Compound	System	Method	Remark	Result
non-crystalline InGaZnO4	Zn atom (bonded to 5 O; 3.62 Å from the defect) at an O vacancy holding two H (charge 0; as two H on metals; the missing O was bonded to 3 In and 1 Ga; nearest metals Ga at 1.7 Å, In at 2.1 Å, In at 2.3 Å, In at 2.6 Å and Zn at 3.4 Å)	LAK on r2SCAN geometries	such values missed their lab check; a learned potential made the glass	nuclear quadrupole coupling constant C_Q of ⁶⁷Zn 32.6 MHz
OH-functionalized amorphous SiO2 at 4.1 OH/nm²	etch step (*O)2SiF2 + HCOOH(g) → (*O)SiF2(OCHO) + *OH (HCOOH breaking the Si-O back bond; once the site has reacted with 1 HF), cleavage of the 1.61 Å bond of the Si initially coordinated by F at 1.57 and 1.58 Å and O at 1.60 and 1.61 Å, cell area 1.45 nm²	r2SCAN+rVV10	this method missed its lab check on barriers; one patch of a glass that a learned potential made; one site of one small amorphous model; the surface is metastable, as it has a lower form	E(TS) − E(adsorbed reactants) 0.86 eV; saddle-point energy relative to the separated-reactant asymptote 0.16 eV; ΔE‡_rev 0.07 eV
hydroxylated m-HfO2(-111) (2.3 nm⁻² terminal OH, 2.3 nm⁻² bridging OH) with 6.1 nm⁻² adsorbed HCl	reaction HCl(g) → HCl(surface, split or whole), 1.31 nm^2 surface supercell	RPA@PBEsol//r2SCAN+rVV10	not checked against measurements	average reaction energy from zero to this coverage -1.15 eV
an adlayer of CH3 on Ru(0001)	1.02 nm² cell	rev-vdW-DF2	at best metastable in rev-vdW-DF2; a forced packing, past saturation	work function at an adsorbate density of 12.8 nm⁻² 4.17 eV; adsorbate Bader charge, averaged over the adlayer, at 12.8 adsorbates/nm² -0.24 e